First-principles data

| Crystal | Symmetry | Method | Result |
|---|---|---|---|
| Li2NbOF5 | C2 | DFT-HSE06 | calculated band gap 6.57 eV |
| Sc6TeSe3S2 | C2/m | DFT-r2SCAN | interband ε2 (3 eV) 2.6; interband ε2 (5 eV) 7.5 |
| In5AuY6 | Cmmm | DFT-r2SCAN | calculated band gap 0.00 eV |
| Al4Fe8U | I4/mmm | DFT-r2SCAN | magnetisation 1.02 T; spin polarisation at Fermi level -21 % |
| CdRa2As2 | Cmc2_1 | r²SCAN with spin–orbit coupling | valence spin splitting 3 meV; valence spin splitting coefficient α 0.33 eV Å; conduction spin splitting 2 meV; conduction spin splitting coefficient α 0.31 eV Å |
| CuNiBaSi | P-3m1 | DFT-r2SCAN | permittivity at 633 nm (ε1) -4.7; permittivity at 633 nm (ε2) 12 |
| VTaBaO6 | P3 | DFT-r2SCAN | shear modulus 37.9 GPa; Young's modulus 99.8 GPa; Poisson ratio 0.32; density 5.80 g/cm³; hydrostatic bulk modulus 82.9 GPa; universal anisotropy index 2.0 |
| CuLaBaSe3 | Pnma | r²SCAN+rVV10 shifted to the HSE06 gap | refractive index at 589 nm (along a) 2.80; refractive index at 589 nm (along b) 2.80; refractive index at 589 nm (along c) 2.72 |
| Ru6MgSc5 | Immm | DFT-r2SCAN | nearest neighbours (Sc–Ru) 2.72 Å; nearest neighbours (Mg–Ru) 2.76 Å |
| Rh5NiMg2B2 | P4/mbm | DFT-r2SCAN | volume 12.4 Å³ per atom |
| Y3Ni4Zn2 | Amm2 | DFT-r2SCAN | unscreened plasma energy of free electrons 3.91 eV; least unscreened plasma energy over polarisations 3.50 eV; lowest plasmon 13.35 eV; plasmonic quality −ε1/ε2 at 633 nm 0.34; sunlight absorbed by an opaque piece 37 %; daylight through a 10 nm film 26 % |
| SnSiP | Cmcm | DFT-HSE06 | calculated band gap 0.00 eV |
| Cr2PrCsO8 | P-3m1 | r²SCAN shifted to the HSE06 gap | refractive index at long wavelengths 1.84; electronic permittivity 3.40; refractive index at 589 nm 1.91; birefringence at long wavelengths 0.032; birefringence at 589 nm 0.028; Abbe number 17 |
| Bi4Zn2Cu2Ca3 | P-3m1 | r²SCAN+rVV10 | states at the Fermi level 0.021 per eV per atom |
| Au3Cu2La3 | Cmcm | DFT-r2SCAN | energy of formation -0.65 eV per atom |
| AuTa2F12 | P-1 | r²SCAN+rVV10 | volume 14.2 Å³ per atom |